| crystal | symmetry | case | method | remark | result |
|---|---|---|---|---|---|
| ZrAg3S4 | P-43m | neutral Ag vacancy, 32-atom cell, from the pure elements | rSCAN | doubtful: it includes the strain energy of another functional's geometry | formation energy E_f 1.45 eV |
| Bi4Ta2O11 | P-1 | Cd substituting for Bi (site 3 of 4), 1 in 8 | optB88-vdW | doubtful: it includes the strain energy of another functional's geometry | substitutional energy 0.82 eV |
| (10-10)-oriented Mg2Pd3Sb surface | P-3m1, trigonal | 3.9 Å film | DFT-r2SCAN | - | average distance from each atom to its closest neighbor 2.591 Å; slab thickness d between the centres of the outermost atoms 2.686 Å; separation of the closest pair of atoms 2.483 Å |
| (1 0 1)-oriented CoNi5 surface | P4/mmm, tetragonal | 11.9 Å film | DFT-HSE06 | doubtful: the cells may be in different spin or electronic states, so their differences needn't come from the stated change | workfunction 4.05 eV |
| Ir5AuZn6 | Immm, orthorhombic | neutral Au-on-Ir antisite (site 3 of 3), 24-atom cell, from the pure elements | SevenNet-l3i5 (machine-learned potential) | - | formation energy E_f 0.39 eV |
| Nb3Si2 | P4/mbm, tetragonal | Ir incorporated on the Nb sublattice (6-fold site), 1 in 18 | rev-vdW-DF2 | - | density of states within about 0.4 eV of the Fermi energy 0.570 states/eV per atom |
| TiSbTe | Immm, orthorhombic | - | r2SCAN-L | - | density of states within about 0.2 eV of the Fermi energy 0.208 states/eV per atom |
| Co2N (dicobalt nitride) | P-31m, trigonal | - | DFT-r2SCAN | - | E_form 0.20 eV/atom |
| NaAlI4 (sodium aluminum iodide) | I-4, tetragonal | (1 0 0) facet, 17.8 Å film | DFT-HSE06 | - | calculated minimum vertical band gap 4.864 eV |
| Ni5AuInCo | Immm, orthorhombic | - | BEEF-vdW | doubtful: it includes the strain energy of another functional's geometry | mixing energy relative to Ni5AuIn2 and Ni5AuCo2 in the I4/mmm structure 49.43 meV atom⁻¹ |
| (0 1 0)-oriented NiCuAl surface | Cmcm, orthorhombic | 5.9 Å film | N12 | - | workfunction 4.34 eV |
| (1 1 0)-oriented Rh8Al surface | I4/mmm, tetragonal | 22.7 Å film | DFT-HSE06 | - | density of states within about 0.2 eV of the Fermi energy 1.015 states/eV per atom |
| TiPd | - | (010) film, about 11 Å thick (on the ordered crystal's own axes), with Ni for the outermost Pd | HISS | - | calculated bandgap energy 0.00 eV |
| Tb3Y2Ru2O12 | C2/m | - | HLE17 | - | spin polarization near the Fermi level -75.70 %; maximum site-projected spin moment 5.672 Bohr magnetons |
| Ti3Rh2Pt2 | C2/m, monoclinic | - | r2SCAN+rVV10 | - | density of states within about 0.4 eV of the Fermi energy 0.742 states/eV per atom |
| Pd4In3 | R-3, rhombohedral | Al incorporated on the In sublattice, 1 in 12 | r2SCAN+rVV10 | - | density of states within about 0.4 eV of the Fermi energy 0.350 states/eV per atom |